Calculated properties

silver indium tin selenide AgIn3Sn2Se8 (space group #160), 119Sn Mössbauer spectrum by r2SCAN+rVV10 => site-averaged isomer shift δ_IS (CaSnO3 or SnO2 reference) 2.61 mm/s
Y3Ir4Sn4 (space group Immm), 119Sn Mössbauer spectrum by r2SCAN meta-GGA => site-averaged isomer shift δ_IS (CaSnO3 or SnO2 reference) 1.60 mm/s